Computed values

Calculations on C6H10Se6 in C2 (at 6 GPa) with r2SCAN+D3(BJ) yield a m_h* (harmonic average over directions) of 2.290 m_0.

Calculations on CuCN in P6mm (+2.4% biaxial strain in the (11-20) plane, other dimensions held) with BLYP (remark: doubtful: it relaxed to a cell whose proportions differ from the given one's by over 8%) yield a m_h* (harmonic average over directions) of 3.382 m_0, an E_strain of 16.77 meV atom⁻¹ and a mean in-plane stress (negative in compression) of 5.291 GPa.

With r2SCAN, we obtain for rubidium niobium oxide (Rb3NbO4) in I-42m (+4.5% biaxial strain in the (100) plane, other dimensions held) (remark: doubtful) a m_h* (harmonic average over directions) of 4.845 m_0.

With PBEsol, we obtain for Ca2HFBr2 in P-4m2 (remark: doubtful: it relaxed to a cell whose proportions differ from the given one's by over 8%) a m_h* (harmonic average over directions) of 1.350 m_0, a shear modulus (VRH average) of 17.15 GPa, an aggregate Young's modulus Y (VRH) of 40.95 GPa, a stiffness matrix element C11 of 89.20 GPa and a stiffness matrix element C12 of 15.14 GPa.

Calculations on γ-elemental nitrogen (at 1 GPa) with MVS (remark: doubtful) yield a m_h* (harmonic average over directions) of 4.912 m_0.

Calculations on Y2InGaC2O2 in P3m1 with PBEsol yield a m_h* (harmonic average over directions) of 0.559 m_0, a shear modulus (VRH average) of 79.27 GPa, an aggregate Young's modulus Y (VRH) of 201.1 GPa, a stiffness matrix element C11 of 273.9 GPa and a stiffness matrix element C12 of 78.24 GPa.

Calculations on RbLi2BrCl2 in Immm (+1.6% uniaxial strain along [010], other dimensions held) with HSE06 (remark: doubtful) yield a m_h* (harmonic average over directions) of 1.540 m_0.

Calculations on chalcopyrite AgAlSe2 in I-42d with PBEsol yield a m_h* (harmonic average over directions) of 0.331 m_0.

With PBEsol, we obtain for HfTi2SiO8 in Immm a m_h* (harmonic average over directions) of 1.774 m_0.

Calculations on C7H4Br2O in P21/m with rVV10 yield a m_h* (harmonic average over directions) of 1.229 m_0.

Calculations on V2CoIrSi2 in P-4m2 with HLE17 yield a m_h* (harmonic average over directions) of 0.487 m_0.

Calculations on triberyllium dinitride in P63/mmc (+3% biaxial strain in the (0001) plane) with r2SCAN yield a m_h* (harmonic average over directions) of 0.783 m_0, an E_strain of 20.42 meV atom⁻¹ and a mean in-plane stress (negative in compression) of 15.37 GPa.

Calculations on Pb2Cd4Se3Te3 in Cm with r2SCAN yield a m_h* (harmonic average over directions) of 0.708 m_0.

With HSE06+D3, we obtain for CF5NS2 in P-1 (+2% biaxial strain in the (100) plane) (remark: doubtful) a m_h* (harmonic average over directions) of 6.979 m_0.

With PBEsol, we obtain for Ba2Al3GaSe8 in Pm a m_h* (harmonic average over directions) of 0.803 m_0.

With rVV10, we obtain for C4H6O2Se2 in P-1 (on the lattice of C4H6O2S2) a m_h* (harmonic average over directions) of 2.171 m_0.

Calculations on BaFeSO6 in P312 with rSCAN (remark: doubtful) yield a m_h* (harmonic average over directions) of 2.957 m_0.

With r2SCAN+D3(BJ), we obtain for Na2AlBSe4 in I-4 a m_h* (harmonic average over directions) of 0.533 m_0.

With vdW-DF-C09, we obtain for Cs4Sn2Cl4IBr3 in Amm2 a m_h* (harmonic average over directions) of 0.243 m_0.

Calculations on C8H12N4 in P-1 (+2.4% uniaxial strain along [001]) with HSE06+D3 (remark: doubtful) yield a m_h* (harmonic average over directions) of 8.423 m_0.

With r2SCAN, we obtain for aluminum tin selenide (Al2SnSe) in I-42d (remark: doubtful) a m_h* (harmonic average over directions) of 0.493 m_0.

Calculations on C10H6P4O4 in Fmmm with r2SCAN+D3(BJ) yield a m_h* (harmonic average over directions) of 0.215 m_0.

Calculations on GeSc2S4 in C2/m (on the lattice of GeIn2S4) with vdW-DF-cx yield a m_h* (harmonic average over directions) of 0.659 m_0.

With PBEsol, we obtain for AlBN2 in P-4m2 (remark: doubtful) a m_h* (harmonic average over directions) of 0.891 m_0.